Calculated properties

| compound | space group | functional | result |
|---|---|---|---|
| Zr3CoAl3Sn2 | No. 189 | r2SCAN meta-GGA | worst-axis resistivity scaling figure of merit ρ0 × λ 29.8 ×10⁻¹⁶ Ω m²; spin polarization of the current -23 % |
| SrPtNpO6 | No. 163 | HSE06 hybrid DFT | calculated direct band gap 2.98 eV |